Simulation summary

Within DFT-r2SCAN, Ge₂SnSiO₈ (space group Pmmm, orthorhombic) is found to have a V/N of 9.7 A^3/atom.
Within DFT-HSE06, ZnInLaTe₃ (space group Cmcm, orthorhombic) is found to have a V/N of 34.7 A^3/atom.
Mg3CdF8 (space group Cmmm) (+1.5% biaxial strain in the (100) plane) was studied in DFT-PBEsol, where its V/N equals 12.2 A^3/atom.
Pt₂TiSe₃Te₃ (space group P3m1, trigonal) was studied in rVV10, where its V/N equals 24.7 A^3/atom.